Calculated properties

hybrid DFT (HSE06) predicts that fluorine incorporated on the oxygen sublattice (FO) in rhombohedral barium titanate (R3m) has a shortest F–Ti bond length, q = +1 of 2.19 angstrom, an off-center displacement of F (charge state +1) of 0.05 angstrom, a shortest F–Ti bond length, q = 0 of 2.14 angstrom and an off-center displacement of F (charge state 0) of 0.01 angstrom.
hybrid DFT (HSE06) predicts that interstitial F in rutile TiO2 (P42/mnm) (remark: the guest may have taken a host atom's site) has a shortest F–Ti bond length, q = +1 of 2.10 angstrom.